r2SCAN+rVV10 predicts that Si5Se (Cmcm) has a bulk modulus of 54 GPa.

r²SCAN predicts that Ni$_2$PtAl$_3$ (No. 164) has a magnetic moment of 0.0 μB per atom.